cesium mercury indium chloride (CsHgInCl6) (P312) | LDA | electron effective mass 0.52 m_0
MgCu2SiS2TeSe (P1) | PBEsol | electron effective mass 0.18 m_0
GeSnS3Se (Pm) | SCAN (remark: doubtful) | electron effective mass 0.52 m_0
cesium rubidium potassium iodide (CsRbK2I4) (P2/m) | BEEF-vdW | electron effective mass 0.36 m_0
scandium niobium sulfide (ScNbS4) (P2/c) | vdW-DF2 | electron effective mass 1.01 m_0
BaPbSO6 (P312) | LDA | electron effective mass 0.46 m_0
cesium barium chloride (Cs2BaCl4) (I4/mmm) | PBEsol | electron effective mass 0.45 m_0
LuSbBr6 (C2) | PBEsol+D3+SOC | electron effective mass 2.25 m_0
KH2I (Pmmn) | r²SCAN | electron effective mass 0.45 m_0
Cd4Zn2Se5Te (Cm) | PBEsol | electron effective mass 0.06 m_0
YInCO (R-3m) | LDA | electron effective mass 0.24 m_0
BaAlGaO4 (Cc) | PBEsol+D3 | electron effective mass 0.40 m_0
MgGa2SeSTe2 (P1) | PBEsol | electron effective mass 0.20 m_0
cesium lithium copper bromide (CsLiCu2Br4) (I222) | PBEsol+D3(BJ) | electron effective mass 0.51 m_0
indium gallium phosphide (InGa6P7) (R3m) | r²SCAN (remark: doubtful) | electron effective mass 0.21 m_0
K2NaSbO4 (I-4) | r²SCAN | electron effective mass 0.49 m_0
Cd2GeS4 (I-42m) | vdW-DF-cx | electron effective mass 0.22 m_0
Ge2Bi2Te3Se3 (Cm) | SCAN+rVV10 (remark: doubtful: the gap is so narrow that the bands may be inverted) | electron effective mass 0.12 m_0
In3GaSe2S2 (R3m) | rVV10 (remark: doubtful: the gap is so narrow that the bands may be inverted) | electron effective mass 0.08 m_0
Na2SrCdCl6 (Fm-3m) | AK13 | electron effective mass 0.73 m_0
hafnium tin vanadium oxide (Hf2SnVO8) (Cmm2) | HSE06 | electron effective mass 3.60 m_0
PbB2SiO6 (R-3) | r²SCAN | electron effective mass 1.39 m_0
cadmium actinium oxide (CdAc2O4) (I4/mmm) | PBEsol | electron effective mass 0.52 m_0
sodium magnesium aluminum selenide (NaMg2AlSe4) (I-42m) | r²SCAN | electron effective mass 0.23 m_0
ordered In0.2Ga0.8N (R3m) | PBEsol | electron effective mass 0.11 m_0
silver aluminum bismuth telluride (AgAl3Bi2Te2) (P-4m2) | MGGAC | electron effective mass 0.13 m_0
sodium iridium telluride (NaIrTe2) (P-3m1) | HSE06 | electron effective mass 0.26 m_0
calcium zirconate (R-3c) | PBEsol | electron effective mass 0.69 m_0
Ba3InO4F (I4/mcm) | r²SCAN | electron effective mass 0.47 m_0
rubidium zinc antimonide (RbZnSb) (P-6m2) | TASK | electron effective mass 0.08 m_0
RbTlPdF3Br (Pm) | r²SCAN | electron effective mass 1.40 m_0
YGa4BN6 (P3m1) | HSE06 | electron effective mass 0.25 m_0